Simulation summary

DFT-PBE gives AuInSn2 [P-3m1] (remark: without LO-TO splitting) a highest Γ-point phonon frequency of 124 cm^-1.

DFT (LDA) gives a two-dimensional structure of ordered AlSe0.5S0.5 (at the lattice parameters of Ga2SeS) (remark: without LO-TO splitting) a highest Γ-point phonon frequency of 486 cm^-1.

LDA (VWN) predicts that MoNbS3Se [P3m1] (P = 1.5 GPa) has a density of electronic states g(E) within roughly 0.4 eV on either side of the Fermi level of 0.363 states/eV per atom.

DFT-r2SCAN predicts that ZrSi [Cmmm] has a density of electronic states g(E) within roughly 0.2 eV on either side of the Fermi level of 0.420 states/eV per atom.